An O atom (bonded to 2 In and 2 Zn; 3.80 Å from the defect) at interstitial H (charge -1; as a hydroxyl; nearest metals Ga at 2.5 Å, Ga at 2.6 Å, Ga at 2.6 Å, Ga at 2.6 Å and In at 2.6 Å) in a-InGaZnO (In:Ga:Zn = 1:2:1) was studied in DFT-r2SCAN (remark: not checked against measurements; a learned potential made the glass; metals trap two of the electrons, and in HSE06 such forms are almost never as stable as charge +1; without the cell's charged background, about 0.2 eV higher per unit of positive charge; with the core hole its sign may differ), where its initial-state O 1s binding energy relative to the average for oxygen in the defect-free film equals 0.03 eV and its ΔE_B(O 1s, initial state) with respect to the same site in the defect-free cell equals -0.18 eV.
Within HSE06 ΔSCF on r2SCAN+rVV10 geometries, an F atom (in a molecule with no bond to the surface; bonded to H; accepting 2 H bonds from O, donating an H bond to O) of intact adsorbed HF on amorphous Al2O3 with 7.2 OH per nm² (coverage 0.90 per nm²) (remark: not checked against measurements; one small patch, and a learned potential made the glass; the surface is metastable, as it has a lower form; at best metastable, as a reacted form is lower) is found to have a F 1s binding energy shift relative to F bonded to H in gas-phase HF of -4.00 eV.
Within LDA on r2SCAN+rVV10 geometries, a free-standing slab model of the anatase (I41/amd) TiO2 (101) surface containing 6 cation layers (2×1 cell, bare) (remark: not checked against measurements) is found to have a surface formation energy (mean of both faces) of 0.80 J m⁻² and a magnitude of the vacuum-level step across the film of 0.01 eV.
gaseous OF2 (name: oxygen difluoride) was studied in CCSD(T)//ωB97X-D3(BJ), where its AIE equals 13.08 eV.
Within HSE06 (partly with r2SCAN force constants) + T-matrix and Boltzmann transport, a Mn substitutional on C in 3C-SiC [F-43m, #216] (charge +1, 2 unpaired electrons, Mn relaxed off the site, like an interstitial beside a vacancy, no free-carrier scattering, 1e20 defects/cm³) (remark: the same calculation in r2SCAN missed its lab check on dopants that give free carriers; leaves out scattering by the defect's spin or reorientation; from a small supercell, whose images affect the defect strongly) is found to have an average phonon-defect relaxation rate 1/τ at 2 THz, mass mismatch only of 0.17 ns⁻¹, an average phonon-defect relaxation rate 1/τ at 3 THz, mass mismatch only of 1.0 ns⁻¹, an average phonon-defect relaxation rate 1/τ at 4 THz, mass mismatch only of 4.4 ns⁻¹, an average phonon-defect relaxation rate 1/τ at 6 THz, mass mismatch only of 56 ns⁻¹, an average phonon-defect relaxation rate 1/τ at 8 THz, mass mismatch only of 120 ns⁻¹ and an average phonon-defect relaxation rate 1/τ at 12 THz, mass mismatch only of 44 ns⁻¹.
The etch step (*Ge)2(*GeH)GeH + H2O(g) → (*Ge)(*GeH)GeH(OH) + *GeH (H2O breaking the Ge-Ge back bond) on Ge(100) 2×1 with both atoms of every dimer bearing one H (1.28 nm² cell) was studied in rev-vdW-DF2//r2SCAN+rVV10 (remark: not checked against measurements), where its adsorption energy E_ads prior to reaction, with negative values for exothermic adsorption equals -0.21 eV and its product energy with respect to the separated reactants equals 0.75 eV.
Within PBE0-D3(BJ) on r2SCAN+rVV10 geometries, the reaction Si-O + H2 → Si-H + H-O of one molecule with one Si-O bond in BPSG with an atomic ratio B:P:Si = 3:2:14 (modeled as Si28B6P4O75) (at one 1.62 Å bond picked as typical, with the attacked Si bonded to 4 O, and the leaving O to 2 Si at an angle of 136° to the bond) (remark: barely checked against measurements; the glass is a bond-switching model; probably about 0.2 eV too low, to judge by coupled cluster on molecules) is found to have a ΔE‡ (relative to the separated gas molecule and glass) of 2.51 eV and an E_TS − E(lowest state of the molecule beside the bond) of 2.33 eV.
Within DFT-r2SCAN, molybdenum silicide (MoSi2) [I4/mmm, #139] is found to have a Fermi-level density of states D(E_F) of the bulk crystal of 0.0679 states/(eV atom).
H2O adsorbed on a full inhibitor layer of hexamethyldisilazane (bound by SiMe3(NHSiMe3) → Si2C6H18N* + ½ H2; 2.0 per nm²) on bare W(110) (1.48 nm² cell) was studied in transition-state theory on rev-vdW-DF2//r2SCAN+rVV10 (remark: r2SCAN+rVV10 missed its lab check on layers' densities and losses; includes a rearrangement of the surface; some of the layer's molecules broke further as it was packed), where its activation energy for molecular desorption from the Arrhenius equation at 250 °C equals 0.49 eV, its decadic logarithm of the molecular desorption rate constant in s⁻¹ at 150 °C equals 11.0, its decadic logarithm of the molecular desorption rate constant in s⁻¹ at 250 °C equals 12.1 and its decadic logarithm of the molecular desorption rate constant in s⁻¹ at 350 °C equals 12.9.
the reaction PhMe* + O* → cyclo[C(CH2)CHCHCHCHCH]* + OH* on Mo(110) was studied in rev-vdW-DF2 (remark: not checked against measurements), where its reaction energy with each species adsorbed separately equals 0.34 eV.
the reaction Rh(CH2CHCH2)(CO)2(g) + 2 N2O(g) → Rh(s) + CO2(g) + C2H2(g) + 2 CO(g) + 3/2 H2(g) + 2 N2(g) was studied in CCSD(T) with measured sublimation enthalpies, where its ΔH_rxn(298 K) equals -3.71 eV.
CH3CCH* → CH3CC* + H* on Al/Ni-terminated NiAl(110) was studied in r2SCAN+rVV10//rev-vdW-DF2 (remark: the same calculation in rev-vdW-DF2 missed its lab check), where its activation barrier relative to the adsorbed reactant equals 1.31 eV and its TS energy vs. gas-phase reactant equals -0.98 eV.